r²SCAN predicts that Ca3GaO (space group Pm-3m) has a formation energy from the elements of -1.52 eV per atom.
r²SCAN predicts that RhRu6Ta5 (space group Immm, orthorhombic) has a formation energy from the elements of -0.41 eV per atom.
r2SCAN+rVV10 predicts that InNbTe2O8 (space group Pca2_1, orthorhombic) has a formation energy from the elements of -1.85 eV per atom.
r²SCAN gives Hf32BC16N15 (space group R-3m, rhombohedral) (no spin) a formation energy from the elements of -1.52 eV per atom.
r2SCAN+rVV10 gives CuC3H6S3I (space group P-1, triclinic) a formation energy from the elements of -0.09 eV per atom.
r²SCAN predicts that Cr2VB4 (space group Immm, orthorhombic) has a formation energy from the elements of -0.58 eV per atom.
r2SCAN+rVV10 gives Zr6N (space group P-31m, trigonal) a formation energy from the elements of -0.59 eV per atom.
r²SCAN gives SnTi2Zr (space group Cmcm, orthorhombic) (no spin) a formation energy from the elements of -0.37 eV per atom.